First-principles data

PET-OMAD-S (machine-learned potential) gives Ga2SbTe4 (I4/m, No. 87) a frequency of the lowest Γ-point optical mode (negative values denote imaginary frequencies) of -78.14 cm-1.